First-principles data

Q: What does rev-vdW-DF2 give for the band of the O-H stretch of hydrogen-bonded OH bonded to Ge (the higher in wavenumber of 2 such; one mode per cell) at the reacting site after the step Ge-O-H* + Hf(NMe2)4 → Ge-O-Hf(NMe2)3* + HNMe2 (earlier: GeCl4 binds at O-H and loses Cl as HCl, then H2O replaces the grafted group's Cl with OH, releasing HCl (three times)) on low-cristobalite SiO₂(101) (single-silanol coverage: 4.9 nm⁻²) (simulation cell of 1.6 nm²) (remark: such values missed their lab check in r2SCAN+rVV10; the product may have lower forms)?
A: The harmonic normal-mode frequency is 3245 cm^-1.